1. Ba$_4$NiGa$_3$ (Pmm2): DFT (r2SCAN) colour CIELAB (L*) 74, colour CIELAB (a*) -2, colour CIELAB (b*) -1, colour CIELAB (C*) 2
2. LaPd$_4$Sb (Cmmm): DFT (r2SCAN) resistivity times mean free path along worst axis 23.0 ×10⁻¹⁶ Ω m²
3. AuInSnS$_3$ (Cmcm): DFT (r2SCAN) bulk over shear modulus 2.03, longitudinal sound speed 3.60 km/s, transverse sound speed 1.96 km/s, mean sound speed 2.19 km/s, Debye temperature 228 K, minimum lattice thermal conductivity 0.51 W/(m K)
4. ScMn4Al8 (I4/mmm): DFT (r2SCAN) states at the Fermi level 0.28 per eV per atom
5. C10H16N2S2 (C2/c): r2SCAN+rVV10 volume 8.8 Å³ per atom
6. Al$_3$AsSe$_3$ (Cm): r2SCAN+rVV10 mean Bader basin volume (Al) 6.7 Å³, mean Bader basin volume (As) 37.4 Å³, mean Bader basin volume (Se) 37.3 Å³
7. C$_6$H$_4$Cl$_8$N$_2$P$_4$ (P2$_1$/c): r2SCAN+rVV10 electron density of states mass 2.7 m_e, effective density of conduction states at 300 K 1.1e+20 per cm³, distance to the next conduction band 0.00 eV, hole mass 1.5 m_e, hole density of states mass 2.7 m_e, effective density of valence states at 300 K 1.1e+20 per cm³
8. RbBi (P2$_1$/c): r2SCAN shifted to the HSE06 gap with spin–orbit coupling refractive index at long wavelengths 3.45, electronic permittivity 11.9, refractive index at 589 nm 2.51, birefringence at long wavelengths 1.117, birefringence at 589 nm 0.919, onset of direct absorption at 1 per μm 0.69 eV
9. GdYAg$_2$Se$_4$ (Cmm2): DFT (r2SCAN) energy above hull 0.0 meV/atom, cohesive energy 4.42 eV/atom, density 6.49 g/cm³
10. Rh$_2$PtSn$_2$ (Cmc2$_1$): DFT (r2SCAN) resistivity times mean free path along worst axis 30.4 ×10⁻¹⁶ Ω m²
11. Sc$_4$IrCu$_3$ (P4/mmm): DFT (r2SCAN) permittivity at 633 nm (ε1) -1.7, permittivity at 633 nm (ε2) 9.2
12. Tl$_4$MgNi$_4$O$_{12}$ (P1): r2SCAN+U volume 11.8 Å³ per atom
13. Ti$_3$CoIr$_2$GaAl$_2$ (Amm2): DFT (r2SCAN) (remark: metallic, and in good metals electrons carry most of the heat) bulk over shear modulus 2.12, longitudinal sound speed 5.80 km/s, transverse sound speed 3.12 km/s, mean sound speed 3.49 km/s, Debye temperature 425 K, minimum lattice thermal conductivity 1.1 W/(m K)
14. Sr$_5$Ru$_2$N$_7$ (P$\bar{1}$): DFT (r2SCAN) electron density of states mass 4.9 m_e, effective density of conduction states at 300 K 2.7e+20 per cm³, distance to the next conduction band of its spin 0.00 eV, hole mass 5.4 m_e, hole density of states mass 5.4 m_e, effective density of valence states at 300 K 3.1e+20 per cm³
15. zinc-blende ZnS (F-43m): DFT (r2SCAN) electrons per atom (filled shells, Zn 3d) 10, band centre from the valence band top (filled shells, Zn 3d) -6.13 eV, electrons per atom (filled shells, S 3p) 5.2, band centre from the valence band top (filled shells, S 3p) -2.62 eV
16. GdSn2 (Cmcm): DFT (r2SCAN) elastic constant (C11) 107 GPa, elastic constant (C12) 39.6 GPa, elastic constant (C13) 55.6 GPa, elastic constant (C22) 79.8 GPa, elastic constant (C23) 31.8 GPa, elastic constant (C33) 122 GPa
17. Sr$_2$ScSb$_2$ (Ibam): r2SCAN+rVV10 volume 34.7 Å³ per atom
18. IrSi$_3$P$_3$ (P2$_1$): DFT (r2SCAN) mean Bader charge (Ir) -0.97 e, mean Bader charge (Si) 1.68 e, mean Bader charge (P) -1.36 e
19. SrPdPt2 (R-3m): DFT (r2SCAN) nearest neighbours (Pd–Pt) 2.70 Å, nearest neighbours (Sr–Pt) 3.13 Å, nearest neighbours (Sr–Pd) 3.15 Å
20. C$_{11}$H$_{14}$BrNO$_3$S (P$\bar{1}$): r2SCAN+rVV10 distance to the next valence band 0.05 eV
21. In$_4$I$_4$Br (C2/m): r2SCAN+rVV10 electrons per atom (filled shells, In 5s) 1.8, band centre from the Fermi level (filled shells, In 5s) -3.36 eV, electrons per atom (filled shells, In 5p) 1.1, electrons per atom (filled shells, I 5p) 5.2, band centre from the Fermi level (filled shells, I 5p) -2.74 eV, electrons per atom (filled shells, Br 4p) 5.3
22. ordered Ge$_{0.5}$Si$_{0.5}$ (P2$_1$): DFT (r2SCAN) electron mass (along a) 0.22 m_e, electron mass (along b) 0.22 m_e, electron mass (along c) 0.92 m_e
23. Rb$_2$Li$_2$PbO$_4$ (C2/m): DFT (r2SCAN) electron density of states mass 0.49 m_e, effective density of conduction states at 300 K 8.5e+18 per cm³, distance to the next conduction band 3.64 eV, hole mass 3.3 m_e, hole density of states mass 3.4 m_e, effective density of valence states at 300 K 1.5e+20 per cm³
24. La2Rh3IrGa4 (P-4m2): DFT (r2SCAN) (remark: metallic, and in good metals electrons carry most of the heat) bulk over shear modulus 3.58, longitudinal sound speed 4.37 km/s, transverse sound speed 1.97 km/s, mean sound speed 2.22 km/s, Debye temperature 249 K, minimum lattice thermal conductivity 0.65 W/(m K)
25. SmCoGa$_4$ (Cmcm): DFT (r2SCAN) mean Bader charge (Sm) 1.44 e, mean Bader charge (Co) -0.68 e, mean Bader charge (Ga) -0.19 e
26. (H$_3$O)HSO$_4$ (P2$_1$/c): r2SCAN+rVV10 elastic constant (C46) -1.6 GPa
27. SrNi$_2$In$_5$ (Immm): DFT (r2SCAN) bulk modulus 66 GPa
28. Sr$_3$Mg$_2$ (P4/mmm): DFT (r2SCAN) shear modulus 11.0 GPa, Young's modulus 27.2 GPa, Poisson ratio 0.24, density 2.53 g/cm³, hydrostatic bulk modulus 17.6 GPa, universal anisotropy index 1.1
29. C14H20ClIrN2S (P-1): hybrid DFT (HSE06) calculated least direct gap 3.09 eV, calculated band gap with spin-orbit coupling 2.95 eV, calculated least direct gap with spin-orbit coupling 2.98 eV
30. ZnGaON (Pmc2$_1$): DFT (r2SCAN) mean Bader basin volume (Zn) 10.7 Å³, mean Bader basin volume (Ga) 9.2 Å³, mean Bader basin volume (O) 13.1 Å³, mean Bader basin volume (N) 13.8 Å³
31. ScTaNb$_4$ (P$\bar{1}$): DFT (r2SCAN) colour CIELAB (L*) 81, colour CIELAB (a*) 4, colour CIELAB (b*) 6, colour CIELAB (C*) 7
32. NH$_3$BH$_3$ (Cmc2$_1$): r2SCAN+rVV10 field gradient Vzz (N) -2.75 ×10²¹ V/m², field gradient's asymmetry (N) 0.00, quadrupole coupling size (N) 1.36 MHz, highest NQR line (N) 1.02 MHz, field gradient Vzz (B) 1.45 ×10²¹ V/m², field gradient's asymmetry (B) 0.13